Calculated properties

Within r2SCAN meta-GGA, WC-type MoN [P-6m2] is found to have a lattice parameter along the a axis of 2.860 Å and a c-axis length of 2.843 Å. Measurements on it find a = 2.86, c = 2.8 Å (Bh (WC type)).